According to r2SCAN meta-GGA, Ag₂ScY (P4/mmm, tetragonal) has a shear modulus of elasticity of 30.3 GPa, a Young's modulus of 80.6 GPa, a Poisson's ratio σ of 0.33, a crystallographic density D_x of 6.65 g/cm³, a hydrostatic bulk modulus of 79.4 GPa and a universal anisotropy factor A_U of 0.31.

According to HSE06 hybrid DFT, AgAlSiTe4 (I-4) has a calculated direct band gap of 2.43 eV, a calculated E_g (with SOC) of 1.52 eV and a calculated min. direct gap (incl. SOC) of 2.19 eV.